Calculated properties

At the r²SCAN level, an O atom (bonded to 2 Ga and 2 Zn; 2.52 Å from the defect) at interstitial H (charge -1; as H on metal; nearest metals Ga at 1.7 Å, Zn at 1.8 Å, Zn at 2.7 Å, Ga at 3.0 Å and Ga at 3.1 Å) in amorphous In-Ga-Zn oxide (In:Ga:Zn = 2:2:1) (remark: such values missed their lab check; a learned potential made the glass; usually not the lowest form at this charge) shows a C_Q (e²qQ/h) of ¹⁷O of -2.88 MHz and an EFG asymmetry parameter η of 0.72.
At the HSE06 on r2SCAN geometries level, an O atom (bonded to 2 In and 2 Zn at 1.88 to 2.17 Å) in amorphous In-Ga-Zn oxide (In:Ga:Zn = 1:1:2) (defect-free, quenched sample 3) (remark: such values missed their lab check; a learned potential made the glass) shows a C_Q (e²qQ/h) of ¹⁷O of -2.23 MHz.
At the r²SCAN level, an O atom (bonded to 1 In and 3 Zn; 3.18 Å from the defect) at interstitial H (charge -1; as H on metal; nearest metals Zn at 1.7 Å, Zn at 1.7 Å, Ga at 2.8 Å, Zn at 3.0 Å and In at 3.1 Å) in amorphous In-Ga-Zn oxide (In:Ga:Zn = 5:1:6) (remark: such values missed their lab check; a learned potential made the glass; usually not the lowest form at this charge) shows a C_Q (e²qQ/h) of ¹⁷O of -2.24 MHz and an EFG asymmetry parameter η of 0.62.
At the HSE06 on r2SCAN geometries level, an O atom (neighbours Zn at 2.05 Å (which has 4 O), In at 2.17 Å (5 O), In at 2.19 Å (3 O), In at 2.30 Å (6 O); 2.94 Å from the defect) at an O vacancy (charge 0; the missing O was bonded to 2 In and 1 Zn; nearest metals In at 1.8 Å, Zn at 2.2 Å, In at 2.5 Å, Ga at 3.3 Å and In at 3.6 Å) in low-density non-crystalline InGaZnO₄ (mass density 4.75 g/cm³) (remark: such values missed their lab check; a learned potential made the glass; includes a lasting rearrangement of the glass) shows a C_Q (e²qQ/h) of ¹⁷O of -2.76 MHz and an EFG asymmetry parameter η of 0.46.